Simulation summary

Calculations on the strontium cerium indium chloride SrCeInCl6 (P-31c, #163) with r²SCAN+U yield an energy offset ΔE to the next same-spin valence band of 0.00 eV and an energy spacing ΔE between the α- and β-spin valence-band tops of 0.64 eV.
With DFT (r2SCAN), we obtain for the lead scandium plutonium oxide PbScPuO6 (P-31c, #163) an energy offset ΔE to the next same-spin valence band of 0.00 eV.
Calculations on the cerium iron chloride CeFe2Cl8 (C2/m, #12) with r²SCAN+U+rVV10 yield an energy offset ΔE to the next same-spin valence band of 0.12 eV.
Calculations on CsSr2OsO5 (Immm) with DFT (r2SCAN) yield an energy offset ΔE to the next same-spin valence band of 0.06 eV.
Calculations on FePO4 (C222_1, #20) with r²SCAN+U yield an energy offset ΔE to the next same-spin valence band of 0.11 eV.
With r²SCAN+rVV10, we obtain for the potassium plutonium tin sulfide K2PuSnS4 (P2/m, #10) an energy offset ΔE to the next same-spin valence band of 0.06 eV.
Calculations on CrEuGeO5 (Pbam, #55) with r²SCAN+U yield an energy offset ΔE to the next same-spin valence band of 0.00 eV.
With r²SCAN+U, we obtain for the sodium titanium chloride Na2TiCl4 (Pbam, #55) an energy offset ΔE to the next same-spin valence band of 0.00 eV.
Calculations on Tl3Er3PaS8 (R-3m) with r²SCAN+rVV10 yield an energy offset ΔE to the next same-spin valence band of 1.23 eV.
Calculations on Na3Cr3GeSe8 (R-3m) with DFT (r2SCAN) yield an energy offset ΔE to the next same-spin valence band of 0.00 eV.
With r²SCAN+U, we obtain for the lanthanum iron oxide La4FeO8 (Cmmm, #65) an energy offset ΔE to the next same-spin valence band of 0.01 eV.
With r²SCAN+U, we obtain for Au2NiGeO4 (P2/m, #10) an energy offset ΔE to the next same-spin valence band of 0.09 eV.
Calculations on the calcium indium chromium oxide CaInCr2O8 (I-4m2, #119) with r²SCAN+U yield an energy offset ΔE to the next same-spin valence band of 1.80 eV.
Calculations on the magnesium nickel oxide Mg3NiO4 (Cmmm, #65) with r²SCAN+U yield an energy offset ΔE to the next same-spin valence band of 0.00 eV.
With DFT (r2SCAN), we obtain for AgSrP2O7 (P2_1/c, #14) an energy offset ΔE to the next same-spin valence band of 0.03 eV.
Calculations on Sr4MnRuO8 (Cmmm) with r²SCAN+U yield an energy offset ΔE to the next same-spin valence band of 1.27 eV.
With r²SCAN+U, we obtain for Ba2Ni(PO4)2 (P21/c) an energy offset ΔE to the next same-spin valence band of 0.00 eV.
With r²SCAN+rVV10, we obtain for the cesium lithium gadolinium sulfide CsLiGd2S4 (Cmcm, #63) an energy offset ΔE to the next same-spin valence band of 0.00 eV.
Calculations on BaTi4O6 (Pmm2) with r²SCAN+U yield an energy offset ΔE to the next same-spin valence band of 0.20 eV.
With r²SCAN+U, we obtain for CuCo11O16 (P2/m) an energy offset ΔE to the next same-spin valence band of 0.05 eV.
With DFT (r2SCAN), we obtain for the cobalt rhodium titanium selenide CoRhTiSe4 (Cm, #8) an energy offset ΔE to the next same-spin valence band of 0.25 eV.
With r²SCAN+rVV10, we obtain for C14H10CuN2O8 (P-1, #2) an energy offset ΔE to the next same-spin valence band of 0.79 eV and an energy spacing ΔE between the α- and β-spin valence-band tops of 0.58 eV.
Calculations on CaCoSi2O6 (C2/c) with r²SCAN+U yield an energy offset ΔE to the next same-spin valence band of 0.05 eV.
Calculations on Na3Sc2TiTe6 (C2/m) with r²SCAN+rVV10 yield an energy offset ΔE to the next same-spin valence band of 0.17 eV.